Simulation summary

| Formula | Symmetry | Case | Functional | Remark | Result |
|---|---|---|---|---|---|
| CsCl-type AlRu | - | Cr(Al) defect, 1 in 16 | r2SCAN meta-GGA | - | lattice constant a 2.979 Å; mean distance from the doped site to its 8 nearest neighbours 2.540 Å; change in volume per atom -0.329 % |
| CaSe4Sr3 | Pm-3m | Ba(Sr) defect, 1 in 12 | DFT (PBEsol) | - | lattice constant a 6.159 Å; mean distance from the doped site to its 6 nearest neighbours 3.148 Å; change in volume per atom 1.345 % |
| Ag | - | Rh(Ag) defect, 1 in 27 | r2SCAN meta-GGA | - | lattice constant a 4.091 Å; mean distance from the doped site to its 12 nearest neighbours 2.868 Å; change in volume per atom -0.871 % |
| Pt2S10Sn3 | P-3m1 | - | r²SCAN+D3(BJ) | - | lattice constant a 3.612 Å; lattice constant c 28.00 Å |
| L12 FePt3 | - | Si(Fe) defect, 1 in 8 | DFT (PBEsol) | not the ground state | lattice constant a 3.857 Å; mean distance from the doped site to its 12 nearest neighbours 2.728 Å; change in volume per atom 0.078 % |
| CoDyIn5 | P4/mmm | Sn(In) defect (12-fold site), 1 in 20 | DFT (PBEsol) | - | lattice constant a 4.511 Å; lattice constant c 7.391 Å; mean distance from the doped site to its 12 nearest neighbours 3.202 Å; change in volume per atom 0.282 % |
| Ba3O9SrTa2 | P-3m1 | Cs(Ba) defect (12-fold site), 16.7% Cs | r2SCAN meta-GGA | - | lattice constant a 6.044 Å; lattice constant c 7.404 Å; mean distance from the doped site to its 12 nearest neighbours 3.031 Å; change in volume per atom 0.490 % |
| InPdPtY | - | (110) thin film, about 12 Å thick | DFT (PBEsol) | - | lattice constant a 4.735 Å; lattice constant b 6.696 Å; mean distance to the nearest neighbour 2.816 Å; height between the outermost atoms 9.675 Å |
| 3C-CSi | F-43m | Au(Si) defect, 1 in 27 | r2SCAN meta-GGA | - | lattice constant a 4.378 Å; mean distance from the doped site to its 4 nearest neighbours 2.121 Å; change in volume per atom 1.496 % |
| Ge2Ni3Pt | P4mm | - | r2SCAN meta-GGA | - | lattice constant a 3.575 Å; lattice constant c 6.074 Å |
| CoIr2 | I4/mmm | - | r2SCAN meta-GGA | - | lattice constant a 2.681 Å; lattice constant c 10.99 Å; density 18.65 g/cm³; mean distance to the nearest neighbour 2.606 Å; shortest distance between two atoms 2.606 Å |
| Hg8STe7 | Fmm2 | vanadium-on-Hg substitution (site 2 of 4), 1 in 16 | r2SCAN meta-GGA | - | lattice constant a 9.146 Å; lattice constant b 18.45 Å; lattice constant c 12.85 Å; mean distance from the doped site to its 4 nearest neighbours 2.713 Å; change in volume per atom -0.896 % |